Calculations on an O atom (of a hydroxyl; neighbours Zn at 1.96 Å (which has 5 O), Zn at 2.05 Å (4 O), In at 2.25 Å (5 O); H at 0.976 Å; 0.98 Å from the defect) at interstitial H (charge +1; as a hydroxyl; nearest metals Zn at 2.3 Å, Zn at 2.5 Å, In at 2.7 Å, Zn at 2.7 Å and In at 2.9 Å) in indium zinc oxide (amorphous, 1 In per 1 Zn) with HSE06 ΔSCF on r2SCAN geometries (remark: a learned potential made the glass; includes a lasting rearrangement of the glass; without the cell's charged background, about 0.2 eV higher per unit of positive charge) yield an O 1s BE shift vs. mean O BE of the defect-free film of 2.07 eV.